formula  space group  case  method  remark  result
Zr$_2$N$_2$O  I4/mmm, #139  -  optB86b-vdW  doubtful  hole effective mass (harmonic mean over directions) 0.666 m_0
BaCaZr$_2$O$_6$  P4/mmm, #123  lattice fixed to that of SrCaZr$_2$O$_6$  LAK  doubtful  hole effective mass (harmonic mean over directions) 1.330 m_0
InGa$_3$N$_4$  Cm, #8  -  DFT (LDA)  -  hole effective mass (harmonic mean over directions) 0.307 m_0
Mg$_2$Ge$_2$N$_3$Cl$_3$  R3, #146  (10$\bar{1}$0) plane strained biaxially by +3.6%, remaining dimensions unchanged  DFT (LDA)  doubtful  hole effective mass (harmonic mean over directions) 0.920 m_0
strontium hafnate  P4/mbm, #127  -  SCAN  -  hole effective mass (harmonic mean over directions) 1.219 m_0
Ba$_2$ZrSnO$_6$  P4/mmm, #123  +0.5% [100] uniaxial strain  DFT (r2SCAN)  doubtful  hole effective mass (harmonic mean over directions) 1.404 m_0
In$_3$Ga$_2$P$_5$  I$\bar{4}$m2, #119  +2.4% [100] uniaxial strain  LAK  -  hole effective mass (harmonic mean over directions) 0.257 m_0; strain energy 4.618 meV atom⁻¹; σ (uniaxial, tension positive) 2.582 GPa
Al$_3$AsSb$_2$  P$\bar{4}$m2, #115  +1.5% [001] uniaxial strain  DFT-PBE  -  hole effective mass (harmonic mean over directions) 0.166 m_0; strain energy 1.131 meV atom⁻¹; σ (uniaxial, tension positive) 0.894 GPa
LuBiAl2O6  P4/mmm  -  DFT (LDA)  doubtful  hole effective mass (harmonic mean over directions) 1.020 m_0
WO3  Pm-3m  -  DFT-PBE  doubtful  hole effective mass (harmonic mean over directions) 1.734 m_0
MgCd$_5$S$_6$  P31m, #157  +2% [0001] uniaxial strain  GLLB-SC  -  hole effective mass (harmonic mean over directions) 0.550 m_0
SnGeO$_4$  Pnc2, #30  (001) plane strained biaxially by +3%, remaining dimensions unchanged  DFT (r2SCAN)  doubtful  hole effective mass (harmonic mean over directions) 1.999 m_0